| crystal | space group | case | functional | remark | result |
|---|---|---|---|---|---|
| diamond cubic silicon | Fd-3m | cobalt at an interstitial site (Co<sub>i</sub>), charge state +1, 2 unpaired electrons, free-carrier scattering neglected, defect concentration 1 × 10²⁰ cm⁻³ | HSE06 (partly with r2SCAN force constants) + T-matrix and Boltzmann transport | the same calculation in r2SCAN missed its lab check on dopants that give free carriers; leaves out scattering by the defect's spin or reorientation | 300 K lattice thermal conductivity with phonon MFPs boundary-limited to 20 nm 14.1 W m-1 K-1; 300 K lattice thermal conductivity with phonon MFPs boundary-limited to 100 nm 28.0 W m-1 K-1; 300 K lattice thermal conductivity with phonon MFPs boundary-limited to 1000 nm 46.5 W m-1 K-1 |
| alpha-gallium oxide | - | arsenic incorporated on the oxygen sublattice (As<sub>O</sub>), As relaxed into a vacancy–As_i-like complex with q = +5, phonon–electron scattering omitted, directional avg. | PBEsol (partly with r2SCAN force constants) + T-matrix and Boltzmann transport | the same calculation in r2SCAN missed its lab check on dopants that give free carriers; the defect's scattering is probably a little low | κ<sub>ph</sub> (T = 300 K, n<sub>def</sub> = 1 × 10¹⁷ cm⁻³) 15.2 W m-1 K-1; phonon heat conductivity for 1 × 10¹⁸ defects per cubic centimetre at 300 K 15.0 W m-1 K-1; κ<sub>lat</sub>(300 K) at a defect concentration of 1×10¹⁹ cm⁻³ 13.6 W m-1 K-1; κ<sub>L</sub> at 300 K with 1 × 10²⁰ defects/cm³ 8.41 W m-1 K-1 |
| ZnInGaO<sub>4</sub> (indium gallium zinc oxide) | R3m | vacancy on the O sublattice, 1×10²⁰ cm⁻³ neutral defects on Zn1In3-coordinated oxygen sites of the ordered structure | r2SCAN + T-matrix and Boltzmann transport | this method missed its lab check; the real, disordered material conducts heat much less well; a lower structure may have been missed; this charge state may not be the stable one | κ<sub>L</sub> ∥ c at 300 K 12.7 W m-1 K-1 |
| beta-silicon carbide | - | vanadium incorporated on the carbon sublattice, Q = +1 e, N<sub>unpaired</sub> = 2, V shifted off the lattice site (quasi-interstitial with adjacent vacancy), free-carrier scattering omitted | r2SCAN + T-matrix and Boltzmann transport | this method missed its lab check on dopants that give free carriers; the defect's scattering is probably a little low; leaves out scattering by the defect's spin or reorientation; may not be converged in the phonon mesh | κ<sub>ph</sub> (T = 300 K, n<sub>def</sub> = 1 × 10¹⁷ cm⁻³) 501 W m-1 K-1; phonon heat conductivity for 1 × 10¹⁸ defects per cubic centimetre at 300 K 471 W m-1 K-1; κ<sub>lat</sub>(300 K) at a defect concentration of 1×10¹⁹ cm⁻³ 346 W m-1 K-1; κ<sub>L</sub> at 300 K with 1 × 10²⁰ defects/cm³ 167 W m-1 K-1 |